Calculated properties

Formula  Symmetry  System  experiment  Theory  Remark  Result
tetragonal Ca₂F₈PbSn  P4mm  -  -  LDA  -  hole effective mass (harmonic mean over directions) 3.485 m0
hexagonal WO3  P6/mmm  +1.5% shear strain between [11-20] and [1-100]  -  PBE  doubtful  hole effective mass (harmonic mean over directions) 1.917 m0
WTe2  -  sheet, +1.5% uniaxial strain along a shortest lattice vector  -  SCAN  -  hole effective mass (harmonic mean over directions) 0.358 m0; strain energy Es 1.898 meV/atom; 2D uniaxial stress σ (positive in tension) 1.323 N/m
monoclinic Mo₄S₇Se  Cm  biaxial ε∥ = +2.25%, (001) plane  -  r2SCAN  -  hole effective mass (harmonic mean over directions) 0.748 m0
Ruddlesden-Popper O₄Sr₂Zr  I4/mmm  biaxial ε∥ = +0.8%, (001) plane  -  RPBE  -  hole effective mass (harmonic mean over directions) 1.567 m0; strain energy Es 1.134 meV/atom; mean in-plane stress σ∥ (positive = tensile) 1.641 GPa
palladium ditelluride (PdTe₂)  -  2D sheet, biaxially strained in plane by +2%  -  WC  -  hole effective mass (harmonic mean over directions) 0.940 m0
orthorhombic GeO₄Sn  Pmn2₁  +1% uniaxial deformation along [100]  -  PBE  -  hole effective mass (harmonic mean over directions) 1.515 m0; strain energy Es 1.026 meV/atom; σ_uniaxial (tensile > 0) 3.030 GPa
2H-SiC  P63mc  -  SiC (6H, P63mc): hole mass 1 m_e  rev-vdW-DF2  -  hole effective mass (harmonic mean over directions) 0.715 m0
trigonal Mo₂S₃Te  P3m1  -  -  PBE+D3(BJ)  -  hole effective mass (harmonic mean over directions) 0.915 m0
trigonal Ga₂Ge₂O₅  P3̄m1  under 0.5 GPa pressure  -  rev-vdW-DF2  -  hole effective mass (harmonic mean over directions) 1.069 m0
Ba3ZrTi2O9  Pmm2  +2% uniaxial strain along [001], other dimensions held  -  r2SCAN  doubtful  hole effective mass (harmonic mean over directions) 1.400 m0
trigonal Al₂GaP₃  P3m1  using the InAl₂P₃ cell parameters  -  PBEsol  -  hole effective mass (harmonic mean over directions) 0.255 m0
rhombohedral Ge₃SSe₃Sn  R3m  -  -  PBE  doubtful  hole effective mass (harmonic mean over directions) 0.342 m0
cubic CaSe₄Y₂  Fd3̄m  -  -  r2SCAN  -  hole effective mass (harmonic mean over directions) 0.739 m0
orthorhombic BiO₆Sn₂Ta  Pmm2  -  -  r²SCAN+rVV10  doubtful  hole effective mass (harmonic mean over directions) 0.767 m0
orthorhombic GeN₂Sn  Ima2  biaxial ε∥ = +0.5%, (001) plane  -  PBEsol  -  hole effective mass (harmonic mean over directions) 0.558 m0; strain energy Es 0.338 meV/atom; mean in-plane stress σ∥ (positive = tensile) 1.173 GPa
monoclinic CdMgO₆Zn₄  P2/m  -  -  PBE  doubtful  hole effective mass (harmonic mean over directions) 0.725 m0
rhombohedral GaInO₆Sc₂  R3  sheared by +3% between the [0001] and [112̄0] axes  -  LDA  doubtful  hole effective mass (harmonic mean over directions) 1.832 m0
monoclinic MgO₄Zn₃  Pm  sheared by +4.5% between the [100] and [001] axes  -  PBE+D3  -  hole effective mass (harmonic mean over directions) 0.652 m0
tetragonal tin(IV) oxide (SnO₂)  P4₂/nmc  using the ZrO₂ cell parameters  -  PBEsol  -  hole effective mass (harmonic mean over directions) 1.109 m0
monoclinic BaO₆PbZr₂  Pm  -  -  PBEsol  -  hole effective mass (harmonic mean over directions) 0.695 m0
cubic diamond (carbon)  -  biaxial ε∥ = -2%, (001) plane  C (diamond, Fd-3m): hole mass 1.1 m_e (single crystal, effective mass from Hall data, natural p-type, Hall measurements)  PBE+D3  -  hole effective mass (harmonic mean over directions) 0.336 m0; strain energy Es 17.01 meV/atom; mean in-plane stress σ∥ (positive = tensile) -24.88 GPa
rhombohedral AuCsF₂  R3̄m  -  -  PW91  doubtful  hole effective mass (harmonic mean over directions) 2.246 m0
tetragonal Cl₂F₂PbSn  P4mm  -  -  LDA  -  hole effective mass (harmonic mean over directions) 1.062 m0
zinc-blende aluminum monophosphide  -  +3.6% strain along the [110] axis, no transverse cell relaxation  -  LDA  -  hole effective mass (harmonic mean over directions) 0.336 m0; strain energy Es 12.41 meV/atom; σ_uniaxial (tensile > 0) 5.433 GPa
hexagonal AlN₂Sc  P6̄m2  using the GaAlN₂ cell parameters  -  PBEsol  -  hole effective mass (harmonic mean over directions) 0.371 m0
monoclinic AlAsInP  Pm  -1.5% uniaxial deformation along [010]  -  r2SCAN  -  hole effective mass (harmonic mean over directions) 0.238 m0; strain energy Es 1.801 meV/atom; σ_uniaxial (tensile > 0) -1.598 GPa
tetragonal MgO₂Zn  P4̄m2  -  -  PBE  -  hole effective mass (harmonic mean over directions) 0.797 m0
calcite-type nitrate of soda  -  under 8 GPa pressure  -  PBEsol+D3(BJ)  doubtful  hole effective mass (harmonic mean over directions) 6.589 m0
rhombohedral Cd₂S₃SeZn₂  R3m  -1.5% uniaxial deformation along [0001]  -  r²SCAN+D3(BJ)  -  hole effective mass (harmonic mean over directions) 0.440 m0
trigonal Al₂GaN₄Y  P3m1  -  -  PBE  -  hole effective mass (harmonic mean over directions) 0.817 m0
Li2SrNb2O7  I4/mmm  +0.5% uniaxial strain along [001]  -  PBE  -  hole effective mass (harmonic mean over directions) 1.753 m0; strain energy Es 0.008 meV/atom; σ_uniaxial (tensile > 0) 0.379 GPa